DFT results

crystal & symmetry & functional & result & experiment \\
\hline
orthorhombic barium silicide & - & LDA & computed widest DOS gap near the Fermi level E$_F$ 0.754 eV; computed ε(lowest unoccupied) − ε(highest occupied) 0.754 eV & band gap = 1.3 eV (orthorhombic, BaSi2 type, 300 K, indirect; one of two listed values) \\
V2PdAg & C2/m & MACE-MPA-0 (machine-learned potential) & compression modulus 148 GPa & - \\